Simulation summary

We ran PBEsol on LaMg₂S₃ in #164 and found that its bulk modulus B0 is 78 GPa.